Crystal & Symmetry & Case & Functional & Remark & Result \\
\hline
TaMo8 & I4/mmm, No. 139 & under 1.5 GPa & PBEsol & - & D(E) averaged from about 0.2 eV below to about 0.2 eV above E_F 0.518 states/eV per atom \\
NaPtPS4 & I4/mcm, No. 140 & - & r2SCAN+D3(BJ)-ATM & - & mean high-frequency relative permittivity 5.154; directionally averaged long-wavelength refractive index 2.270 \\
PdO2 & R-3m, No. 166 & - & LDA & - & effective mass of electrons 0.83 m_0 \\
B5N3PAs & Imm2, No. 44 & - & PET-OMAD-S (machine-learned potential) & - & minimum optical phonon frequency ω_min at the Γ point (imaginary modes negative) 146.2 1/cm \\
BaSn3Pd & I4mm & - & PBEsol & - & mean atomic volume 26 Å³/atom \\
LaCuGaAl2 & Imm2, No. 44 & - & HSE06 & doubtful: it includes the strain energy of another functional's geometry & E_f -0.6 eV per atom \\
Ni2CuIn3 & Cmmm, No. 65 & - & PBEsol & - & aggregate compressional wave velocity V_P 4.535 km/s; aggregate shear-wave velocity V_S 2.366 km/s; Debye temperature Θ_D from the average sound velocity 305.8 K \\
Ta2MoWC3 & R3m, No. 160 & - & PET-OMat-S (machine-learned potential) & - & minimum optical phonon frequency ω_min at the Γ point (imaginary modes negative) 48.46 1/cm \\
Ag2ZnSnS4 & I-42m & - & HSE06 & - & theoretical electronic band gap 1.4 eV \\
Na2LiTaS4 & P-42m & +2% uniaxial strain along [100], other dimensions held & HSE06 & - & theoretical electronic band gap 4.2 eV \\
CaS3 & Aea2 & - & HSE06 & without LO-TO splitting & top zone-centre optical mode 524 1/cm \\
ordered Mo0.25W0.75Se3 & R-3, No. 148 & - & GAM & - & mean atomic volume 24 Å³/atom \\